We ran optPBE-vdW on CuDyOSe (P4/nmm, No. 129) (remark: doubtful: it includes the strain energy of another functional's geometry) and found that its energy of formation is -2.0 eV per atom.

When Mg₄Ag₆InHg intermetallic (P2₁/m, No. 11) (2/2 superlattice) is calculated with MACE-MPA-0 (machine-learned potential), the energy of formation is -0.2 eV per atom.

When Sn₂Hf₂S₂Se₅Te (P3m1, No. 156) (2/2 superlattice) is calculated with r2SCAN-L (remark: doubtful: it includes the strain energy of another functional's geometry), the energy of formation is -0.9 eV per atom.

When PtZnO2 (R-3m) is calculated with MACE-MPA-0 (machine-learned potential), the energy of formation is -0.9 eV per atom.

When Y₃PSb₂ (I4/mmm, No. 139) is calculated with TPSS (remark: doubtful: it includes the strain energy of another functional's geometry), the energy of formation is -1.4 eV per atom.

We ran r2SCAN+SOC on Ir₂Nb₂SiGe (P-6m2, No. 187) and found that its energy of formation is -0.7 eV per atom.

When LiPd2 (Fd-3m) is calculated with rSCAN (remark: doubtful: it includes the strain energy of another functional's geometry), the energy of formation is -0.2 eV per atom.

When the cobalt hafnium germanide Co₂HfGe₂ (I4/mmm, No. 139) is calculated with MACE-MPA-0 (machine-learned potential), the energy of formation is -0.4 eV per atom.

We ran GGA-PBEsol on NbAlCo4 (Pmma) (2 + 2 superlattice) and found that its energy of formation is -0.2 eV per atom.

When PbLiNaGeBr₆ (R3, No. 146) is calculated with rSCAN (remark: doubtful: it includes the strain energy of another functional's geometry), the energy of formation is -1.3 eV per atom.

We ran r²SCAN on Ge₂AsP (Amm2, No. 38) (1/1 superlattice) and found that its energy of formation is 0.1 eV per atom.

When Ir₂LaAsSi (I4mm, No. 107) is calculated with HSE06 (remark: doubtful: it includes the strain energy of another functional's geometry), the energy of formation is -1.1 eV per atom.

When TaRuSi (P-6m2) is calculated with PET-OMat-S (machine-learned potential), the energy of formation is -0.5 eV per atom.

We ran HSE06 on AlS (I4/mmm) and found that its energy of formation is -0.8 eV per atom.

When Ti₂Pd₃Pt₃ intermetallic (R-3m, No. 166) (1/1 superlattice) is calculated with GGA-PBEsol, the energy of formation is -0.8 eV per atom.

When SiGeS₄ (P-3m1, No. 164) (1/1 superlattice) is calculated with SCAN (remark: doubtful: it includes the strain energy of another functional's geometry), the energy of formation is -0.4 eV per atom.

We ran GGA-PBEsol on Ta₂WFe intermetallic (P4/mmm, No. 123) and found that its energy of formation is -0.1 eV per atom.

When HgCd₂Se₂Te (Imm2, No. 44) is calculated with HSE06, the energy of formation is -0.6 eV per atom.

When Ag4InBi (F-43m) is calculated with PET-OMAD-S (machine-learned potential), the energy of formation is 0.0 eV per atom.

When PtAu₅ intermetallic (P4/mmm, No. 123) is calculated with PET-MAD-S 1.6 (machine-learned potential), the energy of formation is 0.0 eV per atom.

When LaBr2I (P21/m) is calculated with HSE06, the energy of formation is -2.1 eV per atom.

When TiMnCo₄Sn₂ intermetallic (P4/mmm, No. 123) (1/1 superlattice) is calculated with PET-OMat-S (machine-learned potential), the energy of formation is -0.2 eV per atom.

We ran optB86b-vdW on CdHfPd₂ intermetallic (Fm-3m, No. 225) (remark: doubtful: it includes the strain energy of another functional's geometry) and found that its energy of formation is -0.6 eV per atom.

We ran vdW-DF2 on Mg₂PtCu₃ intermetallic (R-3m, No. 166) (remark: doubtful: it includes the strain energy of another functional's geometry) and found that its energy of formation is -0.4 eV per atom.

We ran GGA-PBEsol on PdPbS (Pca21) and found that its energy of formation is -0.4 eV per atom.

We ran MS-B86bl on the calcium magnesium tantalum nitride CaMgTaN₃ (C2, No. 5) (remark: doubtful: it includes the strain energy of another functional's geometry) and found that its energy of formation is -1.0 eV per atom.

We ran r²SCAN on HfTiFe₄Al₂ intermetallic (P4/mmm, No. 123) (1/1 superlattice) and found that its energy of formation is -0.2 eV per atom.

We ran MACE-MPA-0 (machine-learned potential) on La2Ir3NiAs2P2 (P-4m2) (1 + 1 superlattice) and found that its energy of formation is -0.9 eV per atom.

When LaFePdSb2 (P4/nmm) is calculated with r²SCAN, the energy of formation is -0.6 eV per atom.

We ran SOGGA on Nb₂SeS (Pmm2, No. 25) (2/2 superlattice) and found that its energy of formation is -0.9 eV per atom.

When Zn₂Mg₂SSe₃ (Cm, No. 8) is calculated with r²SCAN, the energy of formation is -1.2 eV per atom.

We ran optB86b-vdW on Cr₃Sn intermetallic (P6₃/mmc, No. 194) and found that its energy of formation is 0.2 eV per atom.